Computed values

DFT-r2SCAN gives ordered Hf0.25Zr0.75C (space group R-3m) a B_0 of 234 GPa.
r2SCAN+rVV10 gives As7 Sn1 (space group R-3m) a B_0 of 46 GPa.
DFT-PBEsol gives Sc2Hf2TaSi3 (space group Cmcm) a B_0 of 138 GPa.
r2SCAN+rVV10 predicts that Ga4 In10 Se21 (space group P31c) has a B_0 of 32 GPa.
r2SCAN+rVV10 predicts that BeGa2GeAs4 (space group I-42m) has a B_0 of 77 GPa.
DFT-r2SCAN predicts that Ge6 Pa4 Re7 (space group Im-3m) has a B_0 of 207 GPa.
DFT-r2SCAN gives Ba5 Bi1 O7 Sc2 (space group P4/mmm) a B_0 of 74 GPa.
DFT-r2SCAN gives Zr(TeO3)2 (space group P21/c) a B_0 of 33 GPa.